First-principles data

Pb₂FeNbO₆ (space group P4/mmm) (-1.5% (100) biaxial strain) was studied in GGA-PBEsol, where its magnetization M equals 0.31 μ_B/atom.
Within HSEsol, manganese telluride (space group P6₃/mmc) (+1% axial strain in the [11-20] direction) (remark: not the ground state) is found to have a magnetization M of 2.31 μ_B/atom.